At the r2SCAN+rVV10 level, a surface Cu atom (bonded to 9 Cu, and to Cl of the adsorbate; level with the adsorbate-free surface's top heavy atom; one of 4 alike) beside reacted Si(nPr)Cl3 (split into C3H7Cl2Si (on Cu) and Cl (on Cu)) on adsorbate-free Cu(111) (coverage 1.14 per nm²) (remark: other products may be lower) shows a shortest Cu–Cu bond of 2.50 Å, a longest Cu-Cu bond distance of 2.59 Å and a Cu–Cl(ads) bond length of 2.39 Å.